At the PBE+D3(BJ) level, AlN (at 6 GPa) shows an electron band mass of 0.31 m_0.
At the PBEsol level, GaAlSb₂ [P-4m2] shows an electron band mass of 0.11 m_0.